Computed values

Ruddlesden-Popper Sr2HfO4 (space group I4/mmm) by r²SCAN -> net magnetic moment μ 0.00 μB per atom
intermetallic Ta2Au6Al (space group C2/m) by r²SCAN -> net magnetic moment μ 0.00 μB per atom